According to DD-PBE0 on HSE06 geometries, the point defect Pt_Ti in rutile titania (charge +1, spin 1/2, about C1 symmetry, nucleus: Ti with 6 O at 1.82 to 2.12 Å, 2.12 Å from the atom with the most spin) (remark: hardly checked against measurements for such a metal) has an isotropic part of the ⁴⁷Ti hyperfine tensor of 1.53 MHz and a dipolar hyperfine constant T for ⁴⁷Ti (A∥ = a_iso + 2T) of -0.14 MHz.
At the PBEsol on HSE06 geometries level, the point defect Rh_Ti in antiferrodistortive strontium titanium oxide (charge 0, spin 1/2, about C1 symmetry, nucleus: Ti with 6 O at 1.87 to 2.04 Å, 3.95 Å from the atom with the most spin) (remark: hardly checked against measurements for such a metal; some of the distortion may be the host's own) shows an isotropic part of the ⁴⁷Ti hyperfine tensor of 0.64 MHz and a dipolar hyperfine constant T for ⁴⁷Ti (A∥ = a_iso + 2T) of 0.00 MHz.